First-principles data

Compound & Space group & Case & Functional & Remark & Result \\
\hline
rhombohedral Na$_2$Li$_4$LaSb$_2$As & R3m & - & r2SCAN+rVV10 & - & volume 21.1 Å³/atom \\
tetragonal Hf$_2$Ni$_2$AlSb & I-42d & - & r²SCAN & - & shear modulus 88 GPa; Young's modulus 217 GPa \\
Li2La6Y2Si6O24(O2) & P-1 & - & r²SCAN & - & hole self-trapping energy 1.31 eV; depth of the self-trapped hole's level 2.69 eV \\
AlBO3 & Pnma & - & r²SCAN & - & shear modulus 133 GPa; Young's modulus 331 GPa \\
orthorhombic LiAl$_5$As$_4$Te$_2$ & Pmc2$_1$ & - & r2SCAN+rVV10 & - & density 3.90 g/cm³; energy above competing phases 25 meV/atom; cohesive energy 3.79 eV/atom \\
orthorhombic Sc$_3$Zr$_6$Ga$_2$Ge$_6$Te & Pmmn & - & r2SCAN+rVV10 & - & volume 19.5 Å³/atom \\
orthorhombic MgBe$_3$Te$_4$ & Pmc2$_1$ & - & r2SCAN+rVV10 & - & bulk modulus 54 GPa \\
Ca3Al2Te2O12 & I41/acd & - & HSE & - & theoretical least direct gap 4.83 eV \\
YWSi & P4/nmm & (001) surface & r²SCAN & - & surface energy 1.13 J/m2 \\
orthorhombic ordered Mg$_{0.5}$Zn$_{0.5}$S & Pna2$_1$ & - & DD-RSH-CAM with spin-orbit coupling & - & theoretical band gap 4.88 eV \\
Sr5GdYAl(BO3)6 & P1 & - & r²SCAN & - & volume 12.1 Å³/atom \\
rhombohedral CaBePF & R-3m & carriers: holes & HSE & or more & hole mass in HSE06, in the heaviest direction 50 mₑ \\